Simulation summary

Within PBE, Br1 Cl1 Zr1(100) (space group P4/nmm) (11.6 Å slab) is found to have a near-Fermi-level density of states (DOS, window half-width ≈ 0.2 eV) of 0.892 states/eV per atom. Within PBEsol, Nb substituting for Ta in a sheet of TaSe2 (1 in 12) is found to have an energy of substitution of -0.2 eV. Within LDA, B substituting for C (BC) (site 4 of 4) in ordered SnSi1.5Ge0.5C2 (space group Cm) (1 in every 12 substituted) is found to have a near-Fermi-level density of states (DOS, window half-width ≈ 0.4 eV) of 0.082 states/eV per atom. C2 Si1 W1(11-20) (space group P63mc) (4.7 Å slab) was studied in PBE, where its mean NN distance equals 1.881 Å, its extent of the slab's atomic coordinates along the surface normal equals 3.225 Å and its minimum nearest-neighbour distance equals 1.823 Å. Within PBE, a nanosheet of ordered HfTe1.5S1.5 is found to have a near-Fermi-level density of states (DOS, window half-width ≈ 0.4 eV) of 0.194 states/eV per atom. Within LDA, Sn2GeZnO4 (space group Pm) (remark: doubtful: it includes the strain energy of another functional's geometry) is found to have a mixing energy relative to Sn3ZnO4 and Ge3ZnO4 in the Pmm2 structure of 5.080 meV per atom. ordered W0.75Mo0.25SSe (space group Cm) was studied in vdW-DF-cx, where its computed maximum bandgap in the neighbourhood of the Fermi energy equals 0.794 eV and its computed electronic gap between occupied and empty levels equals 0.794 eV. Within LDA, Cd3 Cu3 P4 (space group P-43m) (remark: doubtful: it includes the strain energy of another functional's geometry) is found to have an enthalpy of formation of 0.2 eV atom⁻¹.